First-principles data

[r2SCAN] Zr3AlN (Cmcm, No. 63), Ga as a dilute alloying solute (remark: it replaces Al): ΔH_sol at saturation = 0.02 eV, solute misfit volume = -1.3 Å³ per solute atom
[r2SCAN+rVV10] Y2C electride (R-3m), dilute Fe solute (remark: it replaces Y): ΔH_sol at saturation = 1.83 eV, solute misfit volume = -12.0 Å³ per solute atom, μ_solute = -3.0 μB
[r2SCAN] Yb5Pb3 (P63/mcm, No. 193), Sn as a dilute alloying solute (remark: it replaces Pb): ΔH_sol at saturation = 0.04 eV, solute misfit volume = -2.6 Å³ per solute atom
[r2SCAN] Sc3CoGa5 (P-62m), dilute Cu solute (remark: it replaces Co): ΔH_sol at saturation = -0.44 eV, solute misfit volume = 2.5 Å³ per solute atom
[r2SCAN] L12 titanium trialuminide, Au as a dilute alloying solute (remark: it replaces Al): ΔH_sol at saturation = -0.19 eV, solute misfit volume = 0.6 Å³ per solute atom
[r2SCAN] NbMn2 Laves phase, W as a dilute alloying solute (remark: it replaces Mn): ΔH_sol at saturation = 0.36 eV, solute misfit volume = 2.0 Å³ per solute atom, μ_solute = 0.5 μB
[r2SCAN] CoGa3 (P42/mnm, No. 136), Ge as a dilute alloying solute (remark: it replaces Ga): ΔH_sol at saturation = 0.50 eV, solute misfit volume = -0.1 Å³ per solute atom
[r2SCAN] tricobalt boride (Pnma, No. 62), Pd as a dilute alloying solute (remark: it replaces Co): ΔH_sol at saturation = 0.53 eV, solute misfit volume = 5.1 Å³ per solute atom, μ_solute = 0.1 μB
[r2SCAN+rVV10] Bi3Se4 (R-3m, No. 166), Al as a dilute alloying solute (remark: it replaces Bi): ΔH_sol at saturation = 0.81 eV, solute misfit volume = -14.5 Å³ per solute atom
[r2SCAN] luberoite (Pt5Se4), Si as a dilute alloying solute (remark: it replaces Se): ΔH_sol at saturation = 1.29 eV, solute misfit volume = -2.9 Å³ per solute atom
[r2SCAN] C49 zirconium disilicide, In as a dilute alloying solute (remark: it replaces Si): ΔH_sol at saturation = 0.57 eV, solute misfit volume = 8.0 Å³ per solute atom
[r2SCAN] Y7Rh3 (P63mc, No. 186), Mg as a dilute alloying solute (remark: it replaces Y): ΔH_sol at saturation = 0.25 eV, solute misfit volume = -8.9 Å³ per solute atom
[r2SCAN] eta2-CuAl (C2/m), dilute Pd solute (remark: it replaces Cu): ΔH_sol at saturation = 0.15 eV, solute misfit volume = 4.3 Å³ per solute atom
[r2SCAN] HoMn4Al8 (I4/mmm, No. 139), Sn as a dilute alloying solute (remark: it replaces Al): ΔH_sol at saturation = 0.69 eV, solute misfit volume = 7.5 Å³ per solute atom
[r2SCAN] Ti2GeSi (P21/m), dilute Bi solute (remark: it replaces Ge): ΔH_sol at saturation = 2.53 eV, solute misfit volume = 12.6 Å³ per solute atom
[r2SCAN] Zr3Ti2Ga3 (P63/mcm, No. 193), Nb as a dilute alloying solute (remark: it replaces Ti): ΔH_sol at saturation = 0.09 eV, solute misfit volume = 0.3 Å³ per solute atom
[r2SCAN] ditantalum silicide (I4/mcm, No. 140), Ga as a dilute alloying solute (remark: it replaces Si): ΔH_sol at saturation = 0.33 eV, solute misfit volume = 2.1 Å³ per solute atom
[r2SCAN] Ni3PtSi4 (P21/m, No. 11), As as a dilute alloying solute (remark: it replaces Si): ΔH_sol at saturation = 0.72 eV, solute misfit volume = 3.7 Å³ per solute atom
[r2SCAN+rVV10] Nb3Te4 (P63/m), dilute Ge solute (remark: it replaces Te): ΔH_sol at saturation = 1.02 eV, solute misfit volume = -10.4 Å³ per solute atom
[r2SCAN] diplatinum silicide (I4/mmm, No. 139), Al as a dilute alloying solute (remark: it replaces Si): ΔH_sol at saturation = 0.00 eV, solute misfit volume = 1.6 Å³ per solute atom
[r2SCAN] NbN (Fm-3m), dilute Au solute (remark: it replaces N): ΔH_sol at saturation = 4.31 eV, solute misfit volume = 17.4 Å³ per solute atom
[r2SCAN] MnP-type nickel monosilicide (Pnma, No. 62), Rh as a dilute alloying solute (remark: it replaces Ni): ΔH_sol at saturation = 0.07 eV, solute misfit volume = 4.4 Å³ per solute atom
[r2SCAN] MnGaGe (P4/nmm), dilute Sb solute (remark: it replaces Ge): ΔH_sol at saturation = 0.56 eV, solute misfit volume = 10.5 Å³ per solute atom
[r2SCAN] Ti3Cu3O (Fd-3m), dilute Al solute (remark: it replaces Cu): ΔH_sol at saturation = -0.17 eV, solute misfit volume = 2.6 Å³ per solute atom